Calculated properties

At the r2SCAN+SOC level, PtSnS (Pca21) (remark: doubtful: it includes the strain energy of another functional's geometry) shows a formation enthalpy of -0.65 eV atom⁻¹.
At the PBEsol level, TaTiSi₃C₅ (No. 8) shows a formation enthalpy of -0.03 eV atom⁻¹.
At the HSE06 level, a neutral In vacancy (site 1 of 2) in ScInGaN3 (C2) (36-atom cell) shows a calculated maximum gap around the Fermi energy of 2.076 eV, a calculated occupied-unoccupied gap of 0.000 eV, a net spin magnetisation per cell of 3 μB and a largest atomic spin magnetic moment of 0.470 μB.
At the r2SCAN+D3(BJ) level, a sheet of HfZrNbS6 (P312) (2 layers) shows a cleavage energy of 0.41 J/m².
At the PBEsol level, NbWSi₂C₄ (112̄0) (No. 156) (6.3-Å-thick slab) shows a surface energy per unit area of 2.08 J/m².
According to MACE-MPA-0 (machine-learned potential), the (11-20) surface of La3Bi2Te (P-3m1) (4.6 Å film) has a surface energy per unit area of 0.70 J/m².
At the HSE06 level, substitutional Bi on the Te site (3-fold site) in Cr₄VTe₈ (No. 164) (1/16 substitution) shows a DOS within ~0.4 eV of EF of 0.297 states/eV per atom, a near-EF spin polarization of 32.28 % and a largest atomic spin magnetic moment of 3.739 μB.
According to r2SCAN, Au₂Cu₂Sn (100) (No. 127) (13.8-Å-thick slab) has a surface energy per unit area of 0.96 J/m².
According to HSE06, a neutral Hf-on-Sb antisite defect in HfTiSb (No. 129) (calculated in a cell of 24 atoms) has a DOS within ~0.4 eV of EF of 0.605 states/eV per atom.
According to LDA, a 2D sheet of RhTeBr (No. 11) (2L) has an electron affinity (EA) of 5.53 eV.
At the PET-OMat-S (machine-learned potential) level, CuHfNS (112̄0) (No. 166) (3.6-Å-thick slab) shows a surface energy per unit area of 0.94 J/m².
At the HSE06 level, RhIrPt2 (F222) shows a V/N of 14.4 Å^3/atom.
According to r2SCAN, the (10-10) surface of Y6AlTe2 (P-62m) (7.1 Å film) has a surface energy per unit area of 0.72 J/m².
At the rMS-RPBEl level, Nb4Ru (C2/m) (remark: doubtful: it includes the strain energy of another functional's geometry) shows a formation enthalpy of -0.14 eV atom⁻¹.
At the r2SCAN+rVV10 level, LaScNi₂Sn₂ (No. 12) shows a DOS within ~0.4 eV of EF of 0.515 states/eV per atom.
At the HSE06 level, LaTaN₂O (010) (No. 57) (5.6-Å-thick slab) shows a surface energy per unit area of 1.27 J/m².
According to PBEsol, substitutional Hg on the In site in Zr₅InPb₃ (No. 193) (1/4 substitution) has a substitution energy E_sub of -0.02 eV.
At the HSE06 level, Pt substituting for Ti in AlB2-type TiB2 (P6/mmm) (1 in 8) shows a substitution energy E_sub of 5.64 eV.
At the r2SCAN-L level, NaTePO₅ (No. 2) shows a strong-absorption onset (α = 10 μm⁻¹) of 4.425 eV, a reflectance at 589 nm of 10.45 %, a real refractive index (589 nm) of 1.955, an imaginary part of the refractive index at 589 nm of 0.000, a real refractive index (193 nm) of 1.981 and an imaginary part of the refractive index at 193 nm of 1.081.
At the r2SCAN level, substitutional Ir on the Ru site in CaRuBN (No. 129) (doped with 25% iridium) shows a DOS within ~0.4 eV of EF of 0.424 states/eV per atom.
At the PET-MAD-S 1.6 (machine-learned potential) level, GaAl₂B₂P₅ (No. 44) shows a V/N of 16.6 Å^3/atom.
At the r2SCAN level, Zr₂Ir₂NiCuAl₂ (No. 115) shows a unit-cell parameter a of 4.419 angstrom and a c-axis lattice parameter of 6.280 angstrom.
At the vdW-DF2 level, substitutional Ag on the Cu site in Au₅CuBi (No. 123) (1/4 substitution) shows a DOS within ~0.4 eV of EF of 0.347 states/eV per atom.
At the r2SCAN level, the neutral Ge vacancy (next to 3 Si and 1 Sn) in Sn₄Si₃Ge₅ (No. 156) (relative to the pure elements, supercell of 36 atoms) shows a defect formation energy of 2.01 eV.
At the HSE06 level, LaPdZnGe₂ (100) (No. 119) (8.4-Å-thick slab) shows a vacuum work function of 3.86 eV.
At the r2SCAN+D3(BJ)-ATM level, BaMoF₆ (112̄0) (No. 166) (3.7-Å-thick slab) shows an ionisation energy of 5.45 eV.
According to N12, YAlCO (112̄0) (No. 166) (6.9-Å-thick slab) has a calculated bandgap of 1.34 eV.
According to HSE06, Sc₂RuGeSi (No. 12) has a DOS within ~0.2 eV of EF of 0.362 states/eV per atom.
At the PBEsol level, the (100) surface of Y2InSn2 (P4/mbm) (11.6 Å film) shows a surface energy per unit area of 0.88 J/m².
According to r2SCAN+rVV10, Co₂NiAl₃ (No. 123) has a formation enthalpy of -0.57 eV atom⁻¹.
According to r2SCAN, Sc₆Ru₅ (No. 71) has a DOS within ~0.4 eV of EF of 0.636 states/eV per atom, a Voigt–Reuss–Hill shear modulus of 36.42 GPa, an aggregate Young's modulus Y (VRH) of 99.37 GPa, a Hill-averaged Poisson ratio of 0.364, a polycrystalline P-wave velocity of 5.076 km s⁻¹ and a vt (polycrystal) of 2.347 km s⁻¹.
At the mBEEF level, UGe3 (Pm-3m) shows a DOS within ~0.2 eV of EF of 0.989 states/eV per atom and an average Fermi velocity of 3.185 10⁵ m/s.